Calculated properties

| compound | space group | system | functional | result |
|---|---|---|---|---|
| Hf2InS3 | P-3m1 | - | DFT-PBE | atomic volume 22.1 Å^3/atom |
| NbLuO4 | P-4m2, No. 115 | under an applied pressure of 5 GPa | DFT-PBE | calculated smallest valence-to-conduction band gap at the same k-point 2.016 eV |
| rhombohedral BiFeO3 | R3c | at 10 GPa | DFT-PBE | relative volume variation -8.001 % |
| half-Heusler FeTaSb | F-43m, No. 216 | - | GLLB-SC | electron effective mass 0.38 m_0 |